DFT results

- Mg2PN3 [Cmc21]: r²SCAN (remark: without LO-TO splitting) ω_max(Γ) 1002 1/cm